Calculated properties

At the G₀W₀@r2SCAN level, rhombohedral Mg4Pt2Cd (R-3m) shows an excited-electron lifetime at 2 eV from one-shot GW of 7.2 fs, a G0W0 electron inelastic mean free path at 2 eV of 7.3 nm, a G0W0 electron inelastic mean free path at 5 eV of 1.86 nm, a quasihole lifetime at 2 eV from one-shot GW of 7.7 fs and a hole IMFP at 2 eV (G0W0) of 4.4 nm.
According to G₀W₀@r2SCAN, α2-trititanium aluminide (start: r²SCAN) has an excited-electron lifetime at 2 eV from one-shot GW of 3.8 fs, a G0W0 electron inelastic mean free path at 2 eV of 0.9 nm, a quasihole lifetime at 2 eV from one-shot GW of 2.6 fs, a hole IMFP at 2 eV (G0W0) of 0.6 nm and a G0W0 electron inelastic mean free path at 5 eV of 0.3 nm.
At the G₀W₀@r2SCAN level, orthorhombic Y5Ge2Bi2 (Cmce) shows an excited-electron lifetime at 2 eV from one-shot GW of 4.4 fs, a G0W0 electron inelastic mean free path at 2 eV of 1.25 nm, a G0W0 electron inelastic mean free path at 5 eV of 0.3 nm, a quasihole lifetime at 2 eV from one-shot GW of 7.9 fs and a hole IMFP at 2 eV (G0W0) of 1.3 nm.
According to G₀W₀@r2SCAN, monoclinic Ag2Zn3 (C2/m) has an excited-electron lifetime at 2 eV from one-shot GW of 22.2 fs, a G0W0 electron inelastic mean free path at 2 eV of 24.4 nm, a G0W0 electron inelastic mean free path at 5 eV of 5.56 nm, a quasihole lifetime at 2 eV from one-shot GW of 16.1 fs and a hole IMFP at 2 eV (G0W0) of 18.3 nm.
According to G₀W₀@r2SCAN, rhombohedral Ni4AlSi3 (R3) has an excited-electron lifetime at 2 eV from one-shot GW of 9.0 fs, a G0W0 electron inelastic mean free path at 2 eV of 6.0 nm, a G0W0 electron inelastic mean free path at 5 eV of 2.18 nm, a quasihole lifetime at 2 eV from one-shot GW of 11.0 fs and a hole IMFP at 2 eV (G0W0) of 1.3 nm.
According to G₀W₀@r2SCAN, triclinic Co3Ge2Si (P1) has an excited-electron lifetime at 2 eV from one-shot GW of 6.5 fs, a G0W0 electron inelastic mean free path at 2 eV of 2.1 nm, a G0W0 electron inelastic mean free path at 5 eV of 1.8 nm, a quasihole lifetime at 2 eV from one-shot GW of 2.8 fs and a hole IMFP at 2 eV (G0W0) of 0.38 nm.
At the G₀W₀@r2SCAN level, orthorhombic Sc3Sb2Se (Immm) shows an excited-electron lifetime at 2 eV from one-shot GW of 2.7 fs, a G0W0 electron inelastic mean free path at 2 eV of 0.5 nm, a G0W0 electron inelastic mean free path at 5 eV of 0.7 nm, a quasihole lifetime at 2 eV from one-shot GW of 11.5 fs and a hole IMFP at 2 eV (G0W0) of 4.0 nm.
According to G₀W₀@r2SCAN, monoclinic Mg2Ni2Ge (C2/c) (start: r²SCAN) has an excited-electron lifetime at 2 eV from one-shot GW of 6.6 fs, a G0W0 electron inelastic mean free path at 2 eV of 4.5 nm, a quasihole lifetime at 2 eV from one-shot GW of 4.7 fs, a hole IMFP at 2 eV (G0W0) of 0.4 nm and a G0W0 electron inelastic mean free path at 5 eV of 1.6 nm.
At the G₀W₀@r2SCAN level, W5Si3 (I4/mcm) shows an excited-electron lifetime at 2 eV from one-shot GW of 6.7 fs, a G0W0 electron inelastic mean free path at 2 eV of 2.5 nm, a G0W0 electron inelastic mean free path at 5 eV of 0.7 nm, a quasihole lifetime at 2 eV from one-shot GW of 9.0 fs and a hole IMFP at 2 eV (G0W0) of 2.5 nm.
According to G₀W₀@r2SCAN, shandite-type Ni3Sn2S2 has an excited-electron lifetime at 2 eV from one-shot GW of 6.8 fs, a G0W0 electron inelastic mean free path at 2 eV of 3.2 nm, a G0W0 electron inelastic mean free path at 5 eV of 1.9 nm, a quasihole lifetime at 2 eV from one-shot GW of 3.5 fs and a hole IMFP at 2 eV (G0W0) of 0.35 nm.
According to G₀W₀@r2SCAN, tetragonal Cu3GeSe4 (I-42m) has an excited-electron lifetime at 2 eV from one-shot GW of 6.3 fs, a G0W0 electron inelastic mean free path at 2 eV of 1.6 nm, a G0W0 electron inelastic mean free path at 5 eV of 1.4 nm, a quasihole lifetime at 2 eV from one-shot GW of 1.5 fs and a hole IMFP at 2 eV (G0W0) of 0.108 nm.
According to G₀W₀@r2SCAN, ZrMoGe (Pnma) has an excited-electron lifetime at 2 eV from one-shot GW of 7.9 fs, a G0W0 electron inelastic mean free path at 2 eV of 1.9 nm, a G0W0 electron inelastic mean free path at 5 eV of 0.6 nm, a quasihole lifetime at 2 eV from one-shot GW of 10.4 fs and a hole IMFP at 2 eV (G0W0) of 1.9 nm.
At the G₀W₀@r2SCAN level, rhombohedral In3Se2 (R-3m) (start: r²SCAN) shows an excited-electron lifetime at 2 eV from one-shot GW of 6.4 fs, a G0W0 electron inelastic mean free path at 2 eV of 3.2 nm, a quasihole lifetime at 2 eV from one-shot GW of 5.5 fs, a hole IMFP at 2 eV (G0W0) of 2.6 nm and a G0W0 electron inelastic mean free path at 5 eV of 1.4 nm.
According to G₀W₀@r2SCAN, Ta2Ge (Pnma) has an excited-electron lifetime at 2 eV from one-shot GW of 11.3 fs, a G0W0 electron inelastic mean free path at 2 eV of 4.0 nm, a G0W0 electron inelastic mean free path at 5 eV of 0.7 nm, a quasihole lifetime at 2 eV from one-shot GW of 12.7 fs and a hole IMFP at 2 eV (G0W0) of 2.8 nm.
At the G₀W₀@r2SCAN level, orthorhombic ThRe2Al10 (Cmcm) shows an excited-electron lifetime at 2 eV from one-shot GW of 10.2 fs, a G0W0 electron inelastic mean free path at 2 eV of 2.0 nm, a G0W0 electron inelastic mean free path at 5 eV of 0.6 nm, a quasihole lifetime at 2 eV from one-shot GW of 6.3 fs and a hole IMFP at 2 eV (G0W0) of 1.41 nm.
At the G₀W₀@r2SCAN level, LiCu2Si (Fm-3m) shows an excited-electron lifetime at 2 eV from one-shot GW of 22.9 fs, a G0W0 electron inelastic mean free path at 2 eV of 18.3 nm, a G0W0 electron inelastic mean free path at 5 eV of 3.8 nm, a quasihole lifetime at 2 eV from one-shot GW of 10.3 fs and a hole IMFP at 2 eV (G0W0) of 5.3 nm.
At the G₀W₀@r2SCAN level, Zr2TiN (Immm) shows an excited-electron lifetime at 2 eV from one-shot GW of 4.0 fs, a G0W0 electron inelastic mean free path at 2 eV of 1.3 nm, a G0W0 electron inelastic mean free path at 5 eV of 0.36 nm, a quasihole lifetime at 2 eV from one-shot GW of 2.9 fs and a hole IMFP at 2 eV (G0W0) of 0.8 nm.
At the G₀W₀@r2SCAN level, tetragonal Hf4PdAg (P4/mmm) shows an excited-electron lifetime at 2 eV from one-shot GW of 6.8 fs, a G0W0 electron inelastic mean free path at 2 eV of 2.0 nm, a G0W0 electron inelastic mean free path at 5 eV of 0.5 nm, a quasihole lifetime at 2 eV from one-shot GW of 3.6 fs and a hole IMFP at 2 eV (G0W0) of 1.3 nm.
At the G₀W₀@r2SCAN level, cubic MgTc (Pm-3m) (start: r²SCAN) shows an excited-electron lifetime at 2 eV from one-shot GW of 2.4 fs, a G0W0 electron inelastic mean free path at 2 eV of 2.3 nm, a quasihole lifetime at 2 eV from one-shot GW of 1.8 fs, a hole IMFP at 2 eV (G0W0) of 0.6 nm and a G0W0 electron inelastic mean free path at 5 eV of 1.2 nm.
According to G₀W₀@r2SCAN, hexagonal BaAuZn (P63/mmc) has an excited-electron lifetime at 2 eV from one-shot GW of 3.0 fs, a G0W0 electron inelastic mean free path at 2 eV of 1.9 nm, a G0W0 electron inelastic mean free path at 5 eV of 0.73 nm, a quasihole lifetime at 2 eV from one-shot GW of 3.5 fs and a hole IMFP at 2 eV (G0W0) of 2.9 nm.
At the G₀W₀@r2SCAN level, rhombohedral IrCu3 (R-3m) shows an excited-electron lifetime at 2 eV from one-shot GW of 7.9 fs, a G0W0 electron inelastic mean free path at 2 eV of 7.5 nm, a G0W0 electron inelastic mean free path at 5 eV of 2.3 nm, a quasihole lifetime at 2 eV from one-shot GW of 8.2 fs and a hole IMFP at 2 eV (G0W0) of 1.6 nm.
At the G₀W₀@r2SCAN level, rhombohedral Hf3N (R-3c) shows an excited-electron lifetime at 2 eV from one-shot GW of 4.6 fs, a G0W0 electron inelastic mean free path at 2 eV of 1.3 nm, a G0W0 electron inelastic mean free path at 5 eV of 0.5 nm, a quasihole lifetime at 2 eV from one-shot GW of 2.7 fs and a hole IMFP at 2 eV (G0W0) of 0.7 nm.
At the G₀W₀@r2SCAN level, rocksalt yttrium phosphide (Fm-3m) shows an excited-electron lifetime at 2 eV from one-shot GW of 10.92 fs, a G0W0 electron inelastic mean free path at 2 eV of 10.2 nm, a G0W0 electron inelastic mean free path at 5 eV of 2.5 nm, a quasihole lifetime at 2 eV from one-shot GW of 9.5 fs and a hole IMFP at 2 eV (G0W0) of 2.8 nm.
At the G₀W₀@r2SCAN level, tetragonal HfNiAu (I4mm) shows an excited-electron lifetime at 2 eV from one-shot GW of 11.6 fs, a G0W0 electron inelastic mean free path at 2 eV of 3.8 nm, a G0W0 electron inelastic mean free path at 5 eV of 0.7 nm, a quasihole lifetime at 2 eV from one-shot GW of 5.3 fs and a hole IMFP at 2 eV (G0W0) of 0.7 nm.